Computed values

[HISS] interstitial oxygen near the SiO₂/Si(110) heterointerface, bonded to 3 Si (charge +2) or 2 Si (charge 0), 0.3 Å into Si from interface 1 (remark: one site in one model; a metastable level in HSE06; its depth differs with its charge; the same calculation in HSE06 missed its lab check): thermodynamic charge-state transition energy (+2/+1) from the top of the silicon valence band = 0.24 eV